Cs<sub>2</sub>MgSnTe<sub>4</sub> [I-42m, No. 121] by DFT-PBEsol (remark: without LO-TO splitting) => highest Γ-point phonon frequency 244 1/cm
Zr2FeLiO6 [R3] by DFT-PBEsol (remark: without LO-TO splitting) => highest Γ-point phonon frequency 680 1/cm
Pb3Ge2SeTe4 [R3m] by PET-OMAD-S (machine-learned potential) (remark: without LO-TO splitting) => highest Γ-point phonon frequency 157 1/cm
SnGe<sub>8</sub>Si<sub>3</sub> [P3m1, No. 156] by DFT-PBEsol (remark: without LO-TO splitting) => highest Γ-point phonon frequency 383 1/cm
IrAg<sub>2</sub>CuAl<sub>4</sub> [P3m1, No. 156], +1.6% uniaxial strain along [11-20] by PET-MAD-S 1.6 (machine-learned potential) (remark: without LO-TO splitting) => highest Γ-point phonon frequency 367 1/cm
CsIrTe2 [R-3m] by r²SCAN+D3(BJ)-ATM (remark: without LO-TO splitting) => highest Γ-point phonon frequency 175 1/cm
In<sub>4</sub>NAs<sub>3</sub> [P3m1, No. 156], at 4.5 GPa by GFN1-xTB (tight binding) (remark: without LO-TO splitting) => highest Γ-point phonon frequency 446 1/cm
selenium dioxide [Pmc2<sub>1</sub>, No. 26] by r²SCAN+D3(BJ) (remark: without LO-TO splitting) => highest Γ-point phonon frequency 933 1/cm
AcGaF6 [R-3m] by PET-MAD-S 1.6+D3(BJ) (machine-learned potential) (remark: without LO-TO splitting) => highest Γ-point phonon frequency 603 1/cm
TaAu<sub>5</sub> [C2/m, No. 12], +1.5% biaxial strain in the (001) plane by CHGNet 0.3.0 (machine-learned potential) (remark: doubtful: it relaxed to a cell whose proportions differ from the given one's by over 8%; without LO-TO splitting) => highest Γ-point phonon frequency 121 1/cm
Ir<sub>5</sub>Pt<sub>3</sub> [P4/mmm, No. 123], at 5 GPa by PET-MAD-S 1.6 (machine-learned potential) (remark: without LO-TO splitting) => highest Γ-point phonon frequency 210 1/cm
MgCd<sub>2</sub>Sn [P4/mmm, No. 123], on the lattice of MgAg2Sn by DFT-r2SCAN (remark: without LO-TO splitting) => highest Γ-point phonon frequency 235 1/cm
ZrSSe [P21/m] by r²SCAN+D3(BJ) (remark: without LO-TO splitting) => highest Γ-point phonon frequency 318 1/cm
MgCd<sub>3</sub>OTe<sub>3</sub> [Pm, No. 6] by DFT-PBEsol (remark: without LO-TO splitting) => highest Γ-point phonon frequency 496 1/cm
Bi<sub>2</sub>S<sub>2</sub>Se [R-3m, No. 166], +1.6% uniaxial strain along [1-100] by rev-vdW-DF2 (remark: without LO-TO splitting) => highest Γ-point phonon frequency 244 1/cm
dicesium hexachloroplutonate [P-3m1, No. 164], +2.4% biaxial strain in the (11-20) plane, other dimensions held by DFT-r2SCAN (remark: doubtful; without LO-TO splitting) => highest Γ-point phonon frequency 310 1/cm
CaAuAs [P6<sub>3</sub>mc, No. 186] by DFT-PBEsol (remark: without LO-TO splitting) => highest Γ-point phonon frequency 224 1/cm
dititanium nitride [Cmcm, No. 63] by MACE-MPA-0 (machine-learned potential) (remark: without LO-TO splitting) => highest Γ-point phonon frequency 514 1/cm
Zr<sub>2</sub>Zn<sub>3</sub>Si [Pmm2, No. 25] by DFT-PBEsol (remark: without LO-TO splitting) => highest Γ-point phonon frequency 352 1/cm
Cd4SnTe5 [Immm] by DFT-r2SCAN (remark: without LO-TO splitting) => highest Γ-point phonon frequency 129 1/cm
Y<sub>2</sub>TeSeF<sub>2</sub> [C2/m, No. 12] by DFT-r2SCAN (remark: without LO-TO splitting) => highest Γ-point phonon frequency 433 1/cm
Sc<sub>2</sub>O<sub>2</sub>Se [P-3m1, No. 164] by DFT-HSE06 (remark: without LO-TO splitting) => highest Γ-point phonon frequency 518 1/cm
IST [Immm, No. 71], at 0.5 GPa by DFT-r2SCAN (remark: without LO-TO splitting) => highest Γ-point phonon frequency 129 1/cm
Zr2VCN2 [Cm] by DFT-PBEsol (remark: without LO-TO splitting) => highest Γ-point phonon frequency 618 1/cm